HSE06 gives stillwellite-type BaBPO₅ a theoretical E_gap of 7.53 eV. HSE06 predicts that AmVSi₂O₇ (C2) has a theoretical E_gap of 2.87 eV. r2SCAN predicts that Na₄CrIr₃S₈ (R3̄m) has a theoretical E_gap of 1.25 eV. r2SCAN+U predicts that MnGeO₃ ilmenite has a theoretical E_gap of 2.58 eV. r2SCAN gives YRh₂ (P6₃/mmc) a theoretical E_gap of 0.00 eV. r2SCAN gives Co₂PtS₄ (Fd3̄m) a theoretical E_gap of 0.00 eV. r2SCAN predicts that Pt₆ZnSn (P4/mmm) has a theoretical E_gap of 0.00 eV. HSE06 gives orthorhombic FeGaO3 (Pna21) a theoretical E_gap of 3.64 eV. In experiments on it, the band gap is 2.7 eV (approximate value, photocatalyst powder).